| Formula | Symmetry | Case | Theory | Remark | Magnetic moment [μB/atom] |
|---|---|---|---|---|---|
| Zr2CoAs2 | P63/mmc | - | optB88-vdW+SOC | - | 0.1 |
| Mn₂Rh₄NiPd | Cmmm | - | PBEsol | - | 0.7 |
| A-type cerous oxide | - | under biaxial strain of -1.5% in the (11-20) plane | r2SCAN | - | 0.4 |
| UFe₂Ge₂ | I4/mmm | - | LDA | - | 0.1 |
| CsRbVF₂Br₄ | I-4m2 | - | r2SCAN | - | 0.1 |
| C15 PuPt₂ | - | - | r2SCAN | - | 1.8 |
| Mn23C6 | Fm-3m | at 1.5 GPa | PBEsol | doubtful: the cells may be in different spin or electronic states, so their differences needn't come from the stated change | 0.4 |
| MnFeB₈ | P2/m | - | SCAN | - | 0.0 |